## a-InGaZnO4 cooled at a rate of 270 × 10¹² K/s, O atom (bonded to 1 In, 2 Ga and 1 Zn; 2.53 Å from the defect) at an O vacancy holding one H (charge +1; as H on metal; the missing O was bonded to 1 In and 2 Zn; nearest metals Zn at 1.8 Å, In at 2.2 Å, Zn at 2.3 Å, In at 2.8 Å and Ga at 3.1 Å)
r²SCAN results
remark: not checked against measurements; a learned potential made the glass; includes a lasting rearrangement of the glass; without the cell's charged background, about 0.2 eV higher per unit of positive charge; with the core hole its sign may differ
initial-state O 1s binding-energy shift (relative to its element's mean in the defect-free film): 0.12 eV
initial-state O 1s binding-energy shift (relative to the same atom without the defect): -0.21 eV